Calculated properties

Crystal, Symmetry, System, Functional, Remark, Specific surface energy [J/m^2]
ThSb, Fm-3m, "(001) surface, 12.6 Å film", r²SCAN, -, 0.7
Ge5Si2C, P3m1, "(11-20) surface, 7.5 Å film", DFT-LDA, -, 1.0
ThCr2Si2-type Co2P2Sr, I4/mmm, "(101) surface plane, 3.5 Å film", GGA-PBE, doubtful: it includes the strain energy of another functional's geometry, 1.2
Mn2Sb, P4/nmm, "(100) surface, 7.7 Å film", MACE-MPA-0 (machine-learned potential), not the ground state, 1.0
B2 TiZn, Pm-3m, "(110) surface, 8.8 Å film", PET-MAD-S 1.6 (machine-learned potential), -, 2.0
silver cobaltite, R-3m, "(11-20) surface plane, 7.1 Å film", DFT-LDA, doubtful: it includes the strain energy of another functional's geometry, 1.8
Hf2P2S, P-3m1, "(11-20) surface plane, 5.6 Å film", revPBE, doubtful: it includes the strain energy of another functional's geometry, 0.5
ordered Zr0.25Ti0.75N, C2/m, "(010) surface plane, 7.6 Å film", GGA-PBE, doubtful: it includes the strain energy of another functional's geometry, 2.7
YNaOS, P3m1, "(11-20) surface, 6.4 Å film", SevenNet-0+D3(BJ) (machine-learned potential), -, 0.6
ordered AlP0.4As0.6, I-4m2, "(100) surface plane, 5.9 Å film", r²SCAN, -, 1.0
AsGa3P2, Imm2, "(100) surface plane, 7.8 Å film", GGA-PBE, doubtful: it includes the strain energy of another functional's geometry, 0.7
RuNiGeSi, P21, "(001) surface, 14.1 Å film", PET-OMat-S (machine-learned potential), -, 1.5